MoOCl3 adsorbed on Si-terminated Mo3Si(110) precovered with 17.7 Si per nm², 1.35 nm² cell; rev-vdW-DF2 (remark: the surface itself rearranges; an adsorbed state may be short-lived; the search may have missed a lower arrangement of the layer); shortest Mo–Si bond length between adsorbate and surface: 2.52 Å; shortest Cl–Si bond length between adsorbate and surface: 2.21 Å; shortest O–Si bond length between adsorbate and surface: 1.73 Å; maximum Mo–Cl bond distance in the adsorbate: 2.74 Å; molybdenum–oxygen bond length in the adsorbate: 2.21 Å
silicon carbide (F-43m), O_C at the C core of the 30° Shockley partial dislocation, Burgers vector 1/6⟨112⟩, line along ⟨110⟩, glide plane (111), core structure: glide set, with its core atoms paired along the line, one defect per 12.3 Å of line; HSE06 on r2SCAN geometries (remark: the same calculation in r2SCAN missed its lab check in Si); Eb to the dislocation (Eb > 0 attractive), EF at midgap, q_core = +1, q_bulk = +2: 2.60 eV; dislocation binding energy of the defect with charge +1, positive if attractive: 3.37 eV; dislocation binding energy of the defect with charge 0, positive if attractive: 4.20 eV
oxidation of the Ge-Ge bond of cluster-model germanium, GeH(OH)2-GeH3, by H2O2 with added NH3 in water, stepwise oxidation by 1 molar preassociated etchant with 3 added explicit waters; ωB97M-V/C-PCM//B3LYP-D4 (remark: this method missed its lab check); ΔGRC relative to isolated reactants (T = 25 °C): 24.4 kJ/mol; Gibbs free energy change for forming the intermediate adduct from the separated reactants at 25 °C: 41.7 kJ/mol; G(TS2) − G(separated reactants) for Ge–O bond making, Ge–Ge and O–O bond breaking and H transfer at 25 °C: 100.6 kJ/mol; Gibbs free energy of the product complex relative to the separated reactants at 25 °C: -348.6 kJ/mol
amorphous indium-gallium oxide (1:5 In:Ga), O atom (bonded to 1 In and 3 Ga; to 1 In and 2 Ga without the defect; 3.57 Å from the defect) at interstitial H (charge -1; as a hydroxyl; nearest metals Ga at 2.5 Å, Ga at 2.5 Å, Ga at 2.6 Å, Ga at 2.6 Å and Ga at 3.0 Å); LAK on r2SCAN geometries (remark: such values missed their lab check; a learned potential made the glass; metals trap two of the electrons, and in HSE06 such forms are almost never as stable as charge +1); oxygen-17 quadrupolar coupling C_Q: -3.13 MHz
the aqueous cleavage of the Ge-O bond of Ge(OH)F2-OSiH3 (a cluster model of SiGe's oxide) by HF2⁻, 3 further explicit waters, etchant at 1 mol/L, associative path; ωB97M-V/SMD//B3LYP-D4 (remark: this method missed its lab check); ΔGRC relative to isolated reactants (T = 25 °C): 21.0 kJ/mol; ΔG of the first intermediate (adduct) vs. separated reactants at 25 °C: -33.5 kJ/mol; ΔG(separated reactants → TS2) for Ge–F bond formation with transfer of H at 25 °C: -16.2 kJ/mol; relative Gibbs energy of the adduct INT2 (25 °C, separated reactants as zero): -40.8 kJ/mol; free energy of adduct intermediate IM3 with respect to the isolated reactants at 25 °C: -50.6 kJ/mol; Gibbs free energy change at 25 °C on going from the separated reactants to transition state 4 (breaking of the Ge-O bond): -21.0 kJ/mol
SiH2I2 adsorbed on Si-terminated NiSi2(111) precovered with 7.8 CO per nm², 1.15 nm² cell; optB88-vdW//rev-vdW-DF2 (remark: the same calculation in rev-vdW-DF2 missed its lab check on clean surfaces; the surface itself rearranges; the layer rearranges into a lower form than its reference; the layer has a lower arrangement that the search missed; the layer is metastable); adsorption energy, with more negative values meaning stronger binding: -0.65 eV; coverage-induced change in adsorption energy from the clean surface (positive if weaker): -0.01 eV
amorphous indium-zinc oxide (1:2 In:Zn), Zn atom (neighbours O at 1.92, 1.95 and 1.99 Å; H at 1.63 Å; nearest metal Zn at 2.80 Å; 1.63 Å from the defect) at an O vacancy holding one H (charge -1; as H on metal; the missing O was bonded to 4 Zn; nearest metals Zn at 1.8 Å, Zn at 1.8 Å, Zn at 2.0 Å, Zn at 2.1 Å and Zn at 2.9 Å); LAK ΔSCF on r2SCAN geometries (remark: not checked against measurements; a learned potential made the glass; it may ionize in a larger cell; metals trap two of the electrons, and in HSE06 such forms are almost never as stable as charge +1; without the cell's charged background, about 0.2 eV higher per unit of positive charge); Zn 2p core-level shift (CLS) from the mean Zn binding energy in the pristine film: 0.05 eV
amorphous indium-zinc oxide (2:1 In:Zn), O atom (bonded to 3 In and 1 Zn; 2.77 Å from the defect) at an O vacancy holding one H (charge -1; as H on metal; the missing O was bonded to 2 In and 2 Zn; nearest metals Zn at 2.1 Å, Zn at 2.2 Å, In at 2.5 Å, In at 2.5 Å and In at 3.2 Å); LAK on r2SCAN geometries (remark: such values missed their lab check; a learned potential made the glass; the structure isn't a minimum in HSE06; it may ionize in a larger cell; metals trap two of the electrons, and in HSE06 such forms are almost never as stable as charge +1; includes a lasting rearrangement of the glass); oxygen-17 quadrupolar coupling C_Q: 2.14 MHz
non-crystalline In2O3, hydroxyl's O at interstitial H (charge +1); r2SCAN ΔSCF (remark: a learned potential made the glass; some sites aren't minima in HSE06; some sites include a lasting rearrangement of the glass); 1σ spread of the O 1s core-level binding-energy shift over 29 sites: 0.37 eV
rutile TiO2 with 1 Ti replaced by In and 1 interstitial hydrogen in a supercell of 16 formula units, most stable of the configurations tested, unstressed P1 structure, axes as in ideal rutile with a ≤ b; PBEsol on r2SCAN+rVV10 geometries (remark: not checked against measurements; the rutile cell can't hold a distortion that may lower it); mean Z*aa(O): -2.93 e; mean O BEC along b: -2.97 e; mean Born effective charge Z*cc of O: -3.58 e; mean Z*aa(H): 0.76 e; mean H BEC along b: 0.55 e; mean Born effective charge Z*cc of H: 0.46 e
interstitial H near the interface of amorphous SiO2 on monolayer MoS2, 0.4 Å into the monolayer MoS2 from interface 2, bonded to 1 O at charge +1, bonded to 1 S at charge -1, Fermi level at the VBM of monolayer MoS2, against H2 molecules; HSE06+D3(BJ) (remark: one site in one model; not checked against measurements); ΔHf (q = 0): 1.41 eV; ΔHf (q = -1): 3.26 eV
H/Si(110) (initially one H atop each surface Si) with 3.2 × 10¹⁴ cm⁻² of added HCl, recoil ejection of Cl from the surface, PKA: outermost Cl with 1 Cl–Si bond to the surface, direction: outward normal, cell: 1.25 nm², temperature: 0 K; r2SCAN (remark: Bader's method divides the host's own bonds unreliably); mean Bader charge on the bonded Si neighbors before the kick: 1.87 e
rhodium aluminide (Pm-3m), W diffusion by exchange with a vacancy, Al-substitutional, in a pair with V_Al, rich limits at Δμi = 0 or zero vacancy formation energy, whichever is reached first, without other compounds; optB86b-vdW on r2SCAN geometries (remark: the same calculation in r2SCAN missed its lab check; diffusion in real samples may be far faster); diffusion activation energy at the equilibrium vacancy concentration under Rh-rich conditions: 3.11 eV; diffusion activation energy at the equilibrium vacancy concentration under Al-rich conditions: 4.84 eV
HZO (Pc), N_i, overall spin moment 1 μB when the defect charge is -2, 0 μB when it is -3; DD-r2SCAN + one-dimensional multiphonon theory with HSE06 coupling (remark: one charge is never the lowest (negative U); the same atoms are lower as another defect; the host also self-traps holes; from an extrapolated curve; other routes probably dominate; such values missed their lab check badly, and real capture can be far faster); hole-capture cross section of the -3 charge state at 300 K, direct multiphonon process: 3.5e-22 cm²
fluorinated bixbyite Y2O3(111), with 3.1 F per nm², reaction Y* + 3 F* + 2 HCOOH(g) → Y vacancy + YF(HCOO)2(g) + 2 HF(g) at a top Y atom (originally bonded to 3 O and 3 F), 1.94 nm² cell; HSE06-D3(BJ)//r2SCAN+rVV10 (remark: r2SCAN+rVV10 missed its lab check on which materials etch); net reaction energy per atom removed: 7.93 eV
V_N defect in the interface region of Al2O3 on Al0.25Ga0.75N(0001), depth 6.1 Å in Al0.25Ga0.75N, interface 2 = N-polar (000-1) Al0.25Ga0.75N meeting Al2O3, 4 Ga nearest neighbours; HSE06 (remark: one site in one model; a metastable level; this method missed its lab check); ε(+1/0) − E_VBM, a-Al2O3: 4.45 eV; E_CBM(a-Al2O3) − ε(+1/0): 0.98 eV; (0/-1) charge transition level above the VBM of Al0.25Ga0.75N: 3.35 eV; depth of the (0/-1) level below the Al0.25Ga0.75N conduction band minimum: 0.37 eV; ε(0/-1) − E_VBM, a-Al2O3: 4.40 eV; E_CBM(a-Al2O3) − ε(0/-1): 1.04 eV
isolated Pd(ads) at step B (triangular microfacet) of Cu(111); transition-state theory on RPBE with r2SCAN+rVV10's prefactor (remark: the same calculation in r2SCAN+rVV10 missed its lab check on barriers; the prefactor is assumed, and may be tenfold off); per-path rate constant for interlayer exchange down the step at 25 °C: 1.7e+10 s⁻¹; per-path rate constant for interlayer exchange down the step at 100 °C: 4.4e+10 s⁻¹
wurtzite AlN (P63mc), Ge on Al's site next to Si on Al's site, charge -1, spin 1/2, about Cs symmetry, nucleus: Al with 4 N at 1.87 to 1.92 Å, 2.86 Å from the atom with the most spin, mean of 2 alike; HSE06 (remark: this charge is never the stable one; the isotropic part lacks core polarization); ²⁷Al isotropic hyperfine coupling constant: -6.64 MHz; ²⁷Al anisotropic hyperfine constant b (A∥ = a + 2b): 3.17 MHz
non-crystalline Ga2O3, Ga atom (with a share of the trapped electrons; neighbours O at 1.92, 2.01, 2.01 and 2.11 Å; nearest metal Ga at 2.46 Å; 3.34 Å from the defect) at interstitial H (charge -1; as a hydroxyl; nearest metals Ga at 2.5 Å, Ga at 2.6 Å, Ga at 3.1 Å, Ga at 3.1 Å and Ga at 3.2 Å); HSE06 on r2SCAN geometries (remark: such values missed their lab check; a learned potential made the glass; metals trap two of the electrons; includes a lasting rearrangement of the glass); gallium-71 quadrupolar coupling C_Q: -15.1 MHz; electric field gradient asymmetry parameter: 0.63
gas-phase protolysis TaH3Cp2 + HBr → TaH2Cp2Br + H2; ωB97X-D3(BJ); reaction entropy ΔSr (298 K, 1 bar): -31.4 J/(mol K); zero-point energy correction to the reaction enthalpy: -3.2 kJ/mol
C substituting for Si close to the interface between SiO2 and 4H-SiC(11-20), d = 0.6 Å from interface 2 into a-SiO2, first shell 1 C / 3 O; HSE06 (remark: one site in one model); net spin moment, q = +1: 1 μB; shortest interatomic distance from the C atom to a bonded neighbour, O, charge state +1: 1.265 Å; IAO charge on the carbon atom (q = +1): 0.78 e; maximum Hirshfeld spin moment on a single atom (C), charge state +1: 0.58 μB
wurtzite ZnO with Zr on 4.17% of the cation sites and compensating vacancies on 4.17% of the cation sites, stress-free, one quasi-random Zn44Zr2O48 cell, single domain; HSE06 (remark: not checked against measurements); piezoelectric modulus e33: 0.81 C/m²; piezoelectric modulus e31: -0.52 C/m²; piezoelectric modulus e15: -0.40 C/m²; e31,f: -1.00 C/m²
amorphous gallium-zinc oxide (1:1 Ga:Zn), Zn atom (bonded to 4 O and 1 H; to 4 O without the defect; 1.71 Å from the defect) at an O vacancy holding one H (charge -1; as H on metal; the missing O was bonded to 2 Ga and 1 Zn; nearest metals Zn at 1.7 Å, Ga at 1.9 Å, Zn at 2.5 Å, Zn at 3.0 Å and Ga at 3.1 Å); LAK on r2SCAN geometries (remark: such values missed their lab check; a learned potential made the glass; metals trap two of the electrons; includes a lasting rearrangement of the glass; the sign means little, as η is near 1); ⁶⁷Zn quadrupolar coupling constant C_Q: -21.8 MHz
cobalt (P63/mmc), (0 1 -1 10) free surface, non-reconstructed, misoriented from the (0001) plane; r2SCAN+rVV10 on rescaled PBEsol geometries (remark: not checked against measurements); work function Φ: 4.78 eV